DFT results

MACE-MPA-0 (machine-learned potential) gives TaNbSn3S7Se3 (space group Cm, monoclinic) (remark: doubtful: it includes the strain energy of another functional's geometry) an energy of mixing from Nb2Sn3S7Se3 and Ta2Sn3S7Se3 in the Cm structure of -1.777 meV/atom.